Simulation summary

crystal, symmetry, system, theory, remark, surface energy [J m-2], experiment
MgPt2Al, P2_1, "(001) slab, slab thickness = 10.0 Å", rev-vdW-DF2, doubtful: it includes the strain energy of another functional's geometry, 1.35, -
TiW, P2_1/m, "(001) slab, slab thickness = 15.4 Å", PET-MAD-S 1.6 (machine-learned potential), -, 2.71, -
HfO2, Pca21, "(010) surface, 15.1 Å film", PBE, -, 1.79, -
Ga2PAs, P3m1, "(11-20) slab, slab thickness = 7.8 Å", LDA, -, 0.77, -
Ni2PAs, P-6m2, "(11-20) slab, slab thickness = 7.0 Å", PET-OMat-S (machine-learned potential), -, 1.02, -
MgNiO2, R-3m, "(10-10) slab, slab thickness = 5.2 Å", PBE, -, 1.57, -
PtPdSi, F-43m, "(110) slab, slab thickness = 10.1 Å", PBEsol, doubtful: it includes the strain energy of another functional's geometry, 1.52, -
InSb, Pa-3, "(001) surface, 4.0 Å film", PBEsol, -, 0.31, -
wurtzite CdS, P63mc, "(10-10) surface, 10.9 Å film", PBE, -, 0.32, -
Ti4SiPd, P-6m2, "(11-20) slab, slab thickness = 9.0 Å", PBEsol, doubtful: it includes the strain energy of another functional's geometry, 2.10, -
Ga2S2Se, Imm2, "(100) slab, slab thickness = 3.7 Å", PBE, -, 0.27, -
B1 titanium carbide, -, "(001) slab, slab thickness = 17.2 Å", LDA, doubtful: it includes the strain energy of another functional's geometry, 2.09, TiC (Fm-3m): mean surface energy = 1.19 J/m² (polycrystal)